Calculated properties

Q: What does HSE06 give for NaLaAsI in P4/mmm, tetragonal?
A: The calculated smallest direct gap is 0.611 eV.

Task: estimate the r²SCAN result for calcium strontium titanium oxide (CaSrTi2O6) in Pmm2, orthorhombic.
Answer: calculated smallest direct gap 2.803 eV

Q: What does HSE06@PBE give for calcium palladium fluoride (CaPdF6) in R-3, rhombohedral (-1% biaxial strain parallel to (0001))?
A: The calculated smallest direct gap is 4.511 eV.

Task: estimate the GFN1-xTB (tight binding) result for titanium platinum selenide (Ti2Pt3Se10) in P-3m1, trigonal.
Answer: volume 18.7 Å³ per atom

Q: What does SevenNet-0 (machine-learned potential) give for Pb2Ti2P3F3 in Pmmm, orthorhombic (-3% biaxial strain parallel to (001))?
A: The energy relative to the unstrained cell is 16.72 meV/atom and the mean in-plane stress, positive in tension is -5.316 GPa.

Q: What does r²SCAN give for Ga7SbAs8 in Pm, monoclinic?
A: The volume is 24.0 Å³ per atom.

Task: estimate the PET-OMat-S (machine-learned potential) result for K2Ag2SeTe in P4mm, tetragonal.
Answer: shear modulus (Hill average) 12.65 GPa, Young's modulus (Hill average) 32.31 GPa, elastic constant C11 47.21 GPa, elastic constant C12 8.86 GPa, elastic constant C13 16.73 GPa and elastic constant C33 38.08 GPa

Task: estimate the PBEsol result for In6PAs5 in P3m1, trigonal.
Answer: lowest optical phonon at the zone centre (negative if imaginary) 27.62 cm⁻¹

Q: What does PBE give for RuCo3Si8 in C2/m?
A: The volume is 13.4 Å³ per atom.

Q: What does PET-OMAD-S (machine-learned potential) give for a 2D sheet of tungsten molybdenum sulfide (WMoS4) (biaxial in-plane strain ε = -1%) (remark: without LO-TO splitting)?
A: The highest zone-center phonon is 454 cm⁻¹.

Task: estimate the PBEsol result for In3Ga3N4Sb2 in Cm, monoclinic (-1.5% biaxial strain parallel to (100)).
Answer: volume 17.4 Å³ per atom

Q: What does PBE give for Ni2GeSi in Pmm2, orthorhombic (+0.8% uniaxial deformation along [100])?
A: The longest distance from Si to its first shell of neighbours is 2.775 Å and the mean transverse strain is -0.369 %.

Q: What does PBEsol give for Bi2InGaO6 in P-6m2 (at 3 GPa)?
A: The lattice constant a is 3.650 Å, the lattice constant c is 12.20 Å, the density is 8.241 g/cm³, the mean distance to the nearest neighbour is 2.079 Å, the shortest distance from O to its first shell of neighbours is 1.847 Å and the longest distance from O to its first shell of neighbours is 2.371 Å.

Task: estimate the PBE result for a sheet of Ga3TeS2 (+0.75% uniaxial strain in its plane, at right angles to a shortest lattice vector).
Answer: energy relative to the unstrained cell 0.331 meV/atom and uniaxial stress, positive in tension 0.509 N/m

Task: estimate the rev-vdW-DF2 result for hexagonal Ge2Bi2Te5 in P-3m1 (-1% biaxial strain in the (0001) plane).
Answer: calculated smallest direct gap 0.606 eV

Q: What does PET-MAD-S 1.6 (machine-learned potential) give for α-B in R-3m (-1.6% biaxial strain in the (10-10) plane)?
A: The energy relative to the unstrained cell is 5.785 meV/atom and the mean in-plane stress, positive in tension is -8.198 GPa.

Q: What does revTPSS give for SnSi3O8 in C2 (remark: doubtful: it includes the strain energy of another functional's geometry)?
A: The formation energy is -2.46 eV per atom.

Task: estimate the PBEsol result for a 2D sheet of copper indium selenide (CuInSe2) (using the CuInTe2 cell parameters).
Answer: calculated smallest direct gap 0.572 eV

Q: What does LDA give for SrPbTi2O6 in Pmm2?
A: The mean electronic relative permittivity is 6.492 and the long-wavelength refractive index (mean over directions) is 2.548.
As measured, Pb0.5Sr0.5TiO3 (alloy) has a refractive index of 2.27 (film, at 532 nm).

Task: estimate the r2SCAN+rVV10 result for PbGe3O8 in Cmmm, orthorhombic.
Answer: volume 10.3 Å³ per atom

Task: estimate the PBEsol result for InGaPAs in P3m1, trigonal.
Answer: volume 24.0 Å³ per atom

Q: What does PBE give for WMo3N4 in P-3m1?
A: The formation energy is -0.43 eV per atom.

Q: What does r2SCAN+D3(BJ) give for AlB3N4 in C2/m, monoclinic (4 GPa)?
A: The volume is 8.9 Å³ per atom.

Q: What does MACE-MPA-0+D3(BJ) (machine-learned potential) give for Mg2STe in P3m1, trigonal (-1% biaxial strain parallel to (11-20))?
A: The energy relative to the unstrained cell is 0.787 meV/atom and the mean in-plane stress, positive in tension is -0.429 GPa.